* α-cristobalite SiO2(101) with 4.9 single silanols per nm², N atom (in a molecule with no bond to the surface; bonded to 2 C and W; accepting an H bond from O; one of 2 alike) of intact adsorbed W(NtBu)2(NMe2)2, coverage 0.61 per nm²: HSE06 ΔSCF on r2SCAN+rVV10 geometries (remark: not checked against measurements) core-level nitrogen 1s binding-energy shift relative to N bonded to 2 C and W in gaseous W(NtBu)2(NMe2)2 0.59 eV
* bare ruthenium (0001) substrate, loss peak (mostly the symmetric C-H stretch of CH2 bonded to C and Zn) in the infrared difference spectrum (after less before, reacting groups only, field normal to the surface, 20 cm-1 line width) of the step ZnEt* → Zn* + Et* (earlier: ZnEt2 dissociates at its bond to Et), 1.0 nm² cell: r2SCAN+rVV10 (remark: such values missed their lab check in r2SCAN+rVV10; the product may have lower forms) harmonic frequency ω 3010 cm-1
* Mo (Im-3m), Cl_Mo–Cl_Mo defect pair, 108-site supercell, 2.59 Å apart, on lattice sites 2.73 Å apart, sharing no host neighbours: RPBE on rescaled r2SCAN geometries (remark: the same calculation in r2SCAN missed its lab check on indium's pairs in Cu and Ag) pair binding energy (positive when binding is favorable) 0.876 eV
* ferroelectric orthorhombic HfO2, defect pair of La substituting for Hf and F substituting for O, charge +1, spin 1/2, on the O site with 3 Hf at a mean 2.10 Å, about C1 symmetry, nucleus: F with 2 Hf at 2.11 to 2.18 Å and 1 La at 2.46 Å, part of the defect, 3.41 Å from the atom with the most spin: PBEsol on HSE06 geometries (remark: a lower, rearranged state exists; the electron may be partly the host's own; in a test radical the isotropic part was over 25% off the all-electron value) Fermi contact hyperfine constant for ¹⁹F 0.57 MHz, anisotropic ¹⁹F hyperfine constant b (A∥ = a + 2b) 1.24 MHz
* AlN (P63mc), ordered alloy with Bi on 1 of 8 N sites, wurtzite structure, neutral Al8N7Bi cell of symmetry P3m1, in shear on (10-10) along [-12-10], other stresses relaxed: r2SCAN relative volume change at 15.5% shear strain -0.4 %, relative volume change at 17.5% shear strain -0.4 %
* monoclinic ZrO2 (P21/c), C on O's site, on the O site with 4 Zr neighbours at a mean 2.21 Å, net spin 1 μB at charge -1 and 0 μB at charge -2: HSE06 (remark: one charge is never the lowest (negative U); such values missed their lab check) emission FWHM at 0 K for electron capture in charge state -1 0.52 eV